We ran ωB97X-D3(BJ) on the gas-phase oxidative addition PtCl2(CO) + H2S → PtH(SH)Cl2(CO) and found that its Hirshfeld atomic charge on platinum in reactant 1 is 0.41 e, its reacting S-H bond distance in reactant 2 is 1.34 angstrom, its MBO(S–H) for the reacting bond in the second reactant is 0.99 and its sulfur partial charge in reactant 2 (Hirshfeld scheme) is -0.13 e.